Simulation summary

Task: estimate the r²SCAN result for the GdSi/AlAs(110) contact.
Answer: interfacial energy γ -0.62 J m⁻²

Q: What does r²SCAN give for the Au3Cu/ZnSe(110) contact?
A: The interfacial energy γ is 0.93 J m⁻².

Q: What does r²SCAN give for the RhTe2/4H-SiC(000-1) contact?
A: The interfacial energy γ is 1.19 J m⁻².

Q: What does r²SCAN give for the Y5Si3/GaAs(001) contact?
A: The interfacial energy γ is -0.81 J m⁻².

Q: What does r²SCAN give for the ZrSi2/Si(001) contact, with Ir segregated at the interface?
A: The interfacial energy γ is 0.50 J m⁻².

Q: What does r²SCAN give for CaSi on ZnTe(110)?
A: The interfacial energy γ is -1.00 J m⁻².

Q: What does r²SCAN give for Nb on Ge(001)?
A: The interfacial energy γ is 0.34 J m⁻².

Q: What does r²SCAN give for the CuAl/Ge(001) contact?
A: The interfacial energy γ is 1.03 J m⁻².

Task: estimate the r²SCAN result for the ScB2/Ga2AsSb(001) contact.
Answer: interfacial energy γ 1.08 J m⁻²

Task: estimate the r²SCAN result for the YAs/CdZnTe2(001) contact.
Answer: interfacial energy γ 0.23 J m⁻²

Task: estimate the r²SCAN result for LaPd5 on GaN(0001).
Answer: interfacial energy γ 0.86 J m⁻²

Q: What does r²SCAN give for the CaSi/Si(001) contact, with Mo segregated at the interface?
A: The interfacial energy γ is 0.59 J m⁻².